DFT results

Within r2SCAN+rVV10, Ga:Hf₀.₇₅Zr₀.₂₅O₂ in the non-polar Pbcn phase, with Ga on 6.25% of cation sites and compensating V_O on 1.56% of O sites (fully relaxed, single Hf₂₃Zr₇Ga₂O₆₃ SQS) is found to have a Q_Bader(Ga), mean of 2.02 e, a Q_Bader(Hf), mean of 2.73 e, a Q_Bader(Zr), mean of 2.69 e and a Q_Bader(O), mean of -1.36 e.
Within r2SCAN+rVV10, gallium-doped Hf₀.₇₅Zr₀.₂₅O₂, antipolar orthorhombic phase (Pbca), 12.5% of cation sites doped, 3.12% of oxygen sites vacant as compensation (fully relaxed, single Hf₂₁Zr₇Ga₄O₆₂ SQS) is found to have a Q_Bader(Ga), mean of 2.01 e, a Q_Bader(Hf), mean of 2.72 e, a Q_Bader(Zr), mean of 2.69 e and a Q_Bader(O), mean of -1.35 e.